Simulation summary

compound & symmetry & system & functional & remark & result & expt. \\
\hline
tetragonal KLaZr2O6 (potassium lanthanum zirconium oxide) & #121 & +3% biaxial strain in the (100) plane & MACE-MPA-0 (machine-learned potential) & - & cell volume per atom 14.7 Å³ per atom & - \\
hexagonal RuSi (ruthenium silicide) & #194 & at 4.5 GPa & DFT-PBEsol & doubtful & Fermi-surface average of vF 2.504 10⁵ m/s & - \\
MnFe3 & C2/m & - & PET-OMat-S (machine-learned potential) & doubtful & bulk elastic modulus 24 GPa & - \\
trigonal ordered Mg0.5Zn0.5O & #156 & - & GW (G0W0@PBE) & - & calculated bandgap energy 3.56 eV & Mg0.5Zn0.5O (alloy): band gap 4.5 eV (film, metastable solid solution) \\